compound & space group & case & theory & remark & result \\
\hline
ordered Mg$_{0.25}$Zn$_{0.75}$Se & P$\bar{4}$3m & Cr dopant on a Zn site, atomically ordered alloy, each species in equilibrium with its pure elemental phase & DFT-HSE06 & a hybrid suits this metal reservoir poorly; not checked against measurements & formation energy ΔE$_{f}$ with the Fermi level at the center of the bandgap 0.65 eV; ground-state defect charge for E$_{F}$ − E$_{V}$ = E$_{g}$/2 0.00 e; E$_{form}$ at the VBM (q = +1) 0.06 eV; E$_{form}$ at the VBM (q = 0) 0.65 eV; E$_{form}$ at the VBM (q = -1) 2.98 eV \\
wurtzite CdS & P63mc & Be on Cd's site, with the pure elements as reservoirs & DFT-HSE06 & not checked against measurements & formation energy ΔE$_{f}$ with the Fermi level at the center of the bandgap -0.41 eV; ground-state defect charge for E$_{F}$ − E$_{V}$ = E$_{g}$/2 0.00 e; E$_{form}$ at the VBM (q = 0) -0.41 eV \\
gallium(III) phosphide & - & Ce dopant on a Ga site, μ$_{i}$ = μ$_{i}$(pure element) for every species & DFT-HSE06 & a hybrid suits this metal reservoir poorly; not checked against measurements & formation energy ΔE$_{f}$ with the Fermi level at the center of the bandgap -0.12 eV; ground-state defect charge for E$_{F}$ − E$_{V}$ = E$_{g}$/2 0.00 e; E$_{form}$ at the VBM (q = +1) -0.41 eV; E$_{form}$ at the VBM (q = 0) -0.12 eV \\
zinc-blende CdTe & F-43m & interstitial Mg, with the pure elements as reservoirs & rev-vdW-DF2 with HSE06 band edges & a lower state may be missing; not checked against measurements & formation energy ΔE$_{f}$ with the Fermi level at the center of the bandgap -0.19 eV; ground-state defect charge for E$_{F}$ − E$_{V}$ = E$_{g}$/2 2 e \\
rutile germanium oxide & - & Fe dopant on a Ge site, μ$_{i}$ = μ$_{i}$(pure element) for every species & DFT-HSE06 & a hybrid suits this metal reservoir poorly; not checked against measurements & formation energy ΔE$_{f}$ with the Fermi level at the center of the bandgap 1.07 eV; ground-state defect charge for E$_{F}$ − E$_{V}$ = E$_{g}$/2 -1 e; E$_{form}$ at the VBM (q = +1) 1.48 eV; E$_{form}$ at the VBM (q = 0) 1.70 eV; E$_{form}$ at the VBM (q = -1) 2.96 eV \\
ordered Mg$_{0.5}$Zn$_{0.5}$O & Pmc2$_{1}$ & Cu dopant on a Mg site, atomically ordered alloy, each species in equilibrium with its pure elemental phase & r2SCAN with HSE06 band edges & not checked against measurements & formation energy ΔE$_{f}$ with the Fermi level at the center of the bandgap 5.02 eV; ground-state defect charge for E$_{F}$ − E$_{V}$ = E$_{g}$/2 0.00 e \\
Pb2ZrTiO6 & R3m & Be on Zr's site, with the pure elements as reservoirs & r2SCAN with HSE06 band edges & not checked against measurements & formation energy ΔE$_{f}$ with the Fermi level at the center of the bandgap 3.88 eV; ground-state defect charge for E$_{F}$ − E$_{V}$ = E$_{g}$/2 -2 e \\
zircon (ZrSiO$_{4}$) & - & Pt dopant on a Si site, μ$_{i}$ = μ$_{i}$(pure element) for every species & rev-vdW-DF2 with HSE06 band edges & not checked against measurements & formation energy ΔE$_{f}$ with the Fermi level at the center of the bandgap 10.67 eV; ground-state defect charge for E$_{F}$ − E$_{V}$ = E$_{g}$/2 -1 e \\
arsenic(III) selenide & C2/m & Be dopant on an As site, at the 4i position with 6 Se nearest neighbours, average bond length 2.68 Å, with elemental reservoirs & rev-vdW-DF2 with HSE06 band edges & not checked against measurements & formation energy ΔE$_{f}$ with the Fermi level at the center of the bandgap -0.65 eV; ground-state defect charge for E$_{F}$ − E$_{V}$ = E$_{g}$/2 -1 e \\
ferroelectric LiNbO3 & R3c & Ag on Li's site, with the pure elements as reservoirs & r2SCAN with HSE06 band edges & not checked against measurements & formation energy ΔE$_{f}$ with the Fermi level at the center of the bandgap 4.21 eV; ground-state defect charge for E$_{F}$ − E$_{V}$ = E$_{g}$/2 0.00 e \\
zinc-blende aluminium phosphide & - & Rh dopant on an Al site, μ$_{i}$ = μ$_{i}$(pure element) for every species & r2SCAN with HSE06 band edges & not checked against measurements & formation energy ΔE$_{f}$ with the Fermi level at the center of the bandgap 2.34 eV; ground-state defect charge for E$_{F}$ − E$_{V}$ = E$_{g}$/2 0.00 e \\
ordered Mg$_{0.125}$Zn$_{0.875}$Se & F$\bar{4}$3m & Ga dopant on a Zn site, ordered alloy, 24g, 4 Se first neighbours averaging 2.46 Å, elemental-reservoir limit with zero chemical potential offsets & r2SCAN with HSE06 band edges & not checked against measurements & formation energy ΔE$_{f}$ with the Fermi level at the center of the bandgap 0.36 eV; ground-state defect charge for E$_{F}$ − E$_{V}$ = E$_{g}$/2 1 e \\
Al2SbAs & P-4m2 & Bi on Al's site, an ordered alloy, with the pure elements as reservoirs & DFT-HSE06 & not checked against measurements & formation energy ΔE$_{f}$ with the Fermi level at the center of the bandgap 2.11 eV; ground-state defect charge for E$_{F}$ − E$_{V}$ = E$_{g}$/2 0.00 e; E$_{form}$ at the VBM (q = +2) 1.38 eV; E$_{form}$ at the VBM (q = +1) 1.53 eV; E$_{form}$ at the VBM (q = 0) 2.11 eV \\
ordered Ga$_{0.5}$Al$_{0.5}$Sb & P$\bar{4}$m2 & Fe dopant on a Ga site, atomically ordered alloy, each species in equilibrium with its pure elemental phase & rev-vdW-DF2 with HSE06 band edges & not checked against measurements & formation energy ΔE$_{f}$ with the Fermi level at the center of the bandgap 1.83 eV; ground-state defect charge for E$_{F}$ − E$_{V}$ = E$_{g}$/2 -1 e \\
HfZrO4 & P-1 & Ca on Zr's site, an ordered alloy, with the pure elements as reservoirs & rev-vdW-DF2 with HSE06 band edges & not checked against measurements & formation energy ΔE$_{f}$ with the Fermi level at the center of the bandgap 3.18 eV; ground-state defect charge for E$_{F}$ − E$_{V}$ = E$_{g}$/2 -2 e \\
ordered Mg$_{0.5}$Zn$_{0.5}$Se & P$\bar{4}$m2 & K dopant on a Zn site, atomically ordered alloy, each species in equilibrium with its pure elemental phase & r2SCAN+rVV10 with HSE06 band edges & not converged with the cell's size; not checked against measurements & formation energy ΔE$_{f}$ with the Fermi level at the center of the bandgap 0.81 eV; ground-state defect charge for E$_{F}$ − E$_{V}$ = E$_{g}$/2 -1 e \\
orthorhombic lead zirconium oxide & - & C interstitial, μ$_{i}$ = μ$_{i}$(pure element) for every species & DFT-HSE06 & a lower state may be missing; not checked against measurements & formation energy ΔE$_{f}$ with the Fermi level at the center of the bandgap 1.86 eV; ground-state defect charge for E$_{F}$ − E$_{V}$ = E$_{g}$/2 4 e; E$_{form}$ at the VBM (q = +4) -5.99 eV; E$_{form}$ at the VBM (q = -2) 9.48 eV \\
orthorhombic tritantalum pentanitride & - & Fe interstitial, μ$_{i}$ = μ$_{i}$(pure element) for every species & rev-vdW-DF2 with HSE06 band edges & a lower state may be missing; not checked against measurements & formation energy ΔE$_{f}$ with the Fermi level at the center of the bandgap 0.46 eV; ground-state defect charge for E$_{F}$ − E$_{V}$ = E$_{g}$/2 2 e \\
yttrium aluminum garnet (Y$_{3}$Al$_{5}$O$_{12}$) & - & Pd interstitial, μ$_{i}$ = μ$_{i}$(pure element) for every species & rev-vdW-DF2 with HSE06 band edges & a lower state may be missing; not checked against measurements & formation energy ΔE$_{f}$ with the Fermi level at the center of the bandgap 6.16 eV; ground-state defect charge for E$_{F}$ − E$_{V}$ = E$_{g}$/2 0.00 e \\
cristobalite-like germanium(IV) selenide & I$\bar{4}$2d & Pt interstitial, μ$_{i}$ = μ$_{i}$(pure element) for every species & rev-vdW-DF2 with HSE06 band edges & a lower state may be missing; not checked against measurements & formation energy ΔE$_{f}$ with the Fermi level at the center of the bandgap 0.55 eV; ground-state defect charge for E$_{F}$ − E$_{V}$ = E$_{g}$/2 0.00 e \\
ordered In$_{0.5}$Al$_{0.5}$P & P$\bar{4}$m2 & Co dopant on an Al site, μ$_{i}$ = μ$_{i}$(pure element) for every species & DFT-HSE06 & a hybrid suits this metal reservoir poorly; not checked against measurements & formation energy ΔE$_{f}$ with the Fermi level at the center of the bandgap 1.04 eV; ground-state defect charge for E$_{F}$ − E$_{V}$ = E$_{g}$/2 -1 e; E$_{form}$ at the VBM (q = 0) 2.00 eV; E$_{form}$ at the VBM (q = -1) 2.17 eV \\
hafnon (hafnium orthosilicate) & - & N dopant on an O site, μ$_{i}$ = μ$_{i}$(pure element) for every species & r2SCAN with HSE06 band edges & not checked against measurements & formation energy ΔE$_{f}$ with the Fermi level at the center of the bandgap 4.33 eV; ground-state defect charge for E$_{F}$ − E$_{V}$ = E$_{g}$/2 -1 e \\
aluminium antimonide & - & Re dopant on an Al site, μ$_{i}$ = μ$_{i}$(pure element) for every species & rev-vdW-DF2 with HSE06 band edges & not checked against measurements & formation energy ΔE$_{f}$ with the Fermi level at the center of the bandgap 3.96 eV; ground-state defect charge for E$_{F}$ − E$_{V}$ = E$_{g}$/2 0.00 e \\
ordered In$_{0.75}$Al$_{0.25}$As & P$\bar{4}$3m & Re dopant on an In site, atomically ordered alloy, each species in equilibrium with its pure elemental phase & r2SCAN+rVV10 with HSE06 band edges & not checked against measurements & formation energy ΔE$_{f}$ with the Fermi level at the center of the bandgap 3.26 eV; ground-state defect charge for E$_{F}$ − E$_{V}$ = E$_{g}$/2 1 e \\